* CZr [Fm-3m], interstitial Ta (Ta_i) diffusion: r2SCAN Q_Bader(Ta), lowest-energy state 1.34 e, Ta magnetic moment in the lowest-energy configuration 0 μ_B, relaxation volume Ω_rel of the lowest-energy state 28.2 Å3, shortest Ta-C distance in the lowest-energy state 2.03 Å, shortest Ta-Zr distance in the lowest-energy state 2.51 Å
* Si2Zr [Cmcm], point defect Ta_i: r2SCAN q_Bader(Ta) 0.16 e, local magnetic moment on Ta 0 μ_B, relaxation volume ΔV_rel 29.4 Å3, shortest tantalum-silicon distance 2.38 Å, shortest tantalum-zirconium distance 2.87 Å
* hydroxylated (0001) slab of wurtzite ZnO (bridging OH: 5.6 nm⁻²), Ta atom (in Cl4Ta; bonded to 4 Cl, and to 2 O of the surface) of reacted TaCl5 (split into Cl4Ta (on O and Zn) and Cl (on Zn)), coverage 0.92 × 10¹⁴ cm⁻²: r²SCAN on r²SCAN+rVV10 geometries (remark: the slab has an unscreened polarization field; other products may be lower; less sure, as electrons probably drifted into a level that the hole pulls down) Bader atomic charge q(Ta) in the core-hole final state, hole charge counted 2.44 e, adsorbate's uptake of Bader electrons in response to core ionisation (overstates the charge transfer) 0.53
* bare Ta(110), surface Ta atom (bonded to H and 10 Ta, and to 2 C of the adsorbate; 0.1 Å above the adsorbate-free surface's top heavy atom) beside reacted ZnEt2 (split into C2H5Zn (on Ta) and C2H5 (on Ta)), coverage 0.81 per nm²: r²SCAN on r²SCAN+rVV10 geometries (remark: other products may be lower) initial-state Bader charge of Ta (no core hole) 0.31 e, Bader atomic charge q(Ta) in the core-hole final state, hole charge counted -0.41 e
* bare θ-TaN(0001), ending in Ta, surface Ta atom (bonded to H and 3 N, and to C of the adsorbate; level with the adsorbate-free surface's top heavy atom) beside reacted HCOOH (split into CH2O (on Ta) and O (on Ta)), coverage 1.12 × 10¹⁴ cm⁻²: r²SCAN on r²SCAN+rVV10 geometries (remark: the surface is metastable, as it has a lower form; other products may be lower) initial-state Bader charge of Ta (no core hole) 1.02 e, Bader atomic charge q(Ta) in the core-hole final state, hole charge counted 0.41 e